First-principles data

Q: What does rev-vdW-DF2 give for (benzene)(1,3-cyclohexadiene)ruthenium adsorbed on Ru(0001), with a quarter layer of O in hcp hollows (2×2) (coverage 0.99 per nm², intact)?
A: The min. d(H–Ru), adsorbate H to surface Ru is 1.94 Å.